First-principles data

C on O's site in a stack of amorphous Al2O3 between Mo(110) electrodes, in the electrode's outer plane at interface 1, at a site bonded to 1 Al + 3 Mo, 8.9×10¹³ per cm² by LAK (remark: one site in one model; the defect moves or rebonds away from this site; not checked against measurements) -> defect formation energy at the Fermi energy of the electrode relative to graphite and O₂ molecules 4.98 eV